DFT results

NbTaCSi (space group No. 160) | PBEsol | calculated energy gap: 0.00 eV
BaSrHf2O6 (space group P4/mmm) | HSE06@PBE | calculated energy gap: 5.45 eV
TaNbSe3 (space group No. 11), at a pressure of 4 GPa | LDA | calculated energy gap: 0.00 eV
orthorhombic tridymite (SiO2) (space group C2221), +0.5% uniaxial strain along [100] | PBE | calculated energy gap: 5.53 eV; vs observed: unstrained SiO2 (hexagonal, P3121): band gap 8.9 eV (direct)
Y3AlO6 (space group No. 146), fixed In3AlO6 cell | revTPSS | calculated energy gap: 5.14 eV
GaBP2 (space group No. 115) | HSE06@PBE | calculated energy gap: 1.05 eV
GaAl (space group No. 12), (001) in-plane biaxial strain of +3% | PBEsol | calculated energy gap: 0.00 eV
LaAlH6 (space group No. 166), (0001) in-plane biaxial strain of +1% | HSE06 | calculated energy gap: 3.35 eV
La2FeScO6 (space group P4/mmm) | PBE | calculated energy gap: 0.00 eV
Ti2Fe4SnC (space group No. 123), at a pressure of 2.5 GPa | r2SCAN | calculated energy gap: 0.00 eV
AgAsO2 (space group No. 5) | LDA | calculated energy gap: 2.22 eV
Mn2TiO4 (space group Fd-3m), on the lattice of Fe2TiO4 | WC | calculated energy gap: 0.00 eV